Simulation summary

Formula	Symmetry	Case	Functional	Remark	Result
NiSi	Pnma	Fe on Si's site	r2SCAN + defect scattering theory	not checked against measurements; the functionals differ widely	average residual resistivity per at.% over crystal directions, dilute limit 11.3 μΩ cm per at.%; a-axis residual resistivity per atomic percent in the dilute limit 7.56 μΩ cm per at.%; residual resistivity increase per at.% of defects along [010], dilute limit 13.5 μΩ cm per at.%; specific residual resistivity along the c axis (dilute limit) 12.7 μΩ cm per at.%
bilayer of H-WSTe (S-W-Te from the bottom) on WSe2 in AbA AcA stacking	-	sites lettered from the bottom, anions in capitals, strained to a common lattice	HSE06-D3(BJ) on r2SCAN+rVV10 geometries	not checked against measurements; sensitive to the layer spacing, which this method didn't relax	E − E(AbA BaB) 133.44 meV per unit cell
Zr2SbP	P6_3/mmc	r2SCAN structure	r2SCAN+SOC + Boltzmann transport with a constant mean free path	the same calculation in r2SCAN missed its lab check	n_H(295 K) from the magnitude of the mean Hall coefficient 0.444 ×10²² cm⁻³; μ_H(295 K) per nm of mean free path 3.50 cm² V⁻¹ s⁻¹
gas-phase reaction SiMe3(SH) → SiMe3 + SH	-	-	CCSD(T)//PBE0-D3(BJ)	not checked against measurements	ΔH_diss(298 K) of the bond 391.3 kJ/mol
amorphous Si3N4 with 4.3 NH2 and 4.3 NH per nm²	-	reaction [C5HF6O2]* + MoO2Cl2 → Cl* + [C5HF6O2]MoO2Cl at a full inhibitor layer of hexafluoroacetylacetone (enol) (bound by Hhfac + NH2* → C5HO2F6* + NH3; 1.7 per nm²), 1.16 nm² cell	optB88-vdW//r2SCAN+rVV10	not checked against measurements; its edge-sharing tetrahedra may be unusually reactive; one patch of a glass that a learned potential made; the slab has a lower form	energy of the transition state with respect to the separated reactants 1.20 eV; barrier height measured from the adsorbed state 1.73 eV; reaction energy from the separated reactants to the adsorbed products -0.03 eV; overall reaction energy, separated reactants to separated products 0.73 eV
zinc-blende AlP	F-43m	point defect Zr_{Al}	r2SCAN	-	nearest-neighbour Zr–P distance, charge state +1 2.51 Å; off-center displacement of Zr (charge state +1) 0.11 Å; nearest-neighbour Zr–P distance, charge state 0 2.51 Å; off-center displacement of Zr (charge state 0) 0.09 Å
bare Ir(111) surface	-	surface Ir atom (bonded to 9 Ir, and to N and Hf of the adsorbate; 0.2 Å above the adsorbate-free surface's top heavy atom; one of 2 alike) beside the adsorbed product of the step Hf(NMe2)4 → Hf(NMe2)3* + NMe2*, coverage 0.98 per nm²	r2SCAN ΔSCF on r2SCAN+rVV10 geometries	its lab check passed, but had no case like this; the product may have lower forms	Ir 4f7/2 XPS peak position on a Fermi-referenced binding-energy scale calibrated with one measured line 60.64 eV; binding energy offset of the iridium 4f7/2 photoemission peak from the substrate's own peak -0.17 eV; Ir 4f7/2 CLS in the initial-state approximation, relative to the substrate peak -0.27 eV; ΔBE_final(Ir 4f7/2) vs. substrate peak 0.10 eV
LuNi4B	P6/mmm	r2SCAN structure	r2SCAN + Boltzmann transport with a constant mean free path	not checked against measurements	orbital MR (B ⊥ I, Bλ = 100 T nm, three-axis average) 3.0 %; orbital MR (B ⊥ I, Bλ = 1000 T nm, three-axis average) 58 %; ordinary (orbital) longitudinal magnetoresistance averaged over three axes at a field–mean-free-path product of 100 T nm 1.7 %; ordinary (orbital) longitudinal magnetoresistance averaged over three axes at a field–mean-free-path product of 1000 T nm 28 %